hexagonal close-packed Y ((0001) biaxial strain, ε = +1.2%) was studied in r²SCAN, where its density of states within about 0.2 eV of the Fermi energy equals 1.847 states/eV per atom, its average electron speed at the Fermi level equals 2.857 10⁵ m/s, its energy relative to the unstrained structure equals 2.609 meV atom⁻¹ and its mean in-plane normal stress in the tension-positive convention equals 1.114 GPa. Fe [Fm-3m] was studied in r²SCAN (remark: doubtful), where its density of states within about 0.2 eV of the Fermi energy equals 1.577 states/eV per atom and its average electron speed at the Fermi level equals 3.820 10⁵ m/s.